Task: estimate the DFT-r2SCAN result for an O atom (bonded to 3 In and 1 Zn; 3.41 Å from the defect) at interstitial H (charge -1; as a hydroxyl; nearest metals Zn at 2.6 Å, Zn at 2.7 Å, In at 2.7 Å, Ga at 3.1 Å and Ga at 3.3 Å) in amorphous InGaZnO4 (remark: not checked against measurements; a learned potential made the glass; metals trap two of the electrons, and in HSE06 such forms are almost never as stable as charge +1; includes a lasting rearrangement of the glass; without the cell's charged background, about 0.2 eV higher per unit of positive charge; with the core hole its sign may differ).
Answer: ΔE_B(O 1s, initial state) with respect to the pristine-film O average -0.15 eV and initial-state O 1s core-level binding energy shift relative to the same atom in the defect-free structure 0.17 eV